Within r²SCAN+rVV10, C10H8AgClN2 in C2/c is found to have a calculated band gap of the monolayer of 1.33 eV and a calculated minimum vertical band gap of the free-standing layer of 1.34 eV.
C5H10Ag2N4S2 in P2/c was studied in HSE06 hybrid DFT, where its calculated band gap of the monolayer equals 4.11 eV.
Within r²SCAN+rVV10, NiS2 in R-3m is found to have a calculated band gap of the monolayer of 0.60 eV and a calculated minimum vertical band gap of the free-standing layer of 1.18 eV.
Within HSE06 hybrid DFT, Bi2Se3 in R-3m is found to have a calculated band gap of the monolayer of 1.44 eV.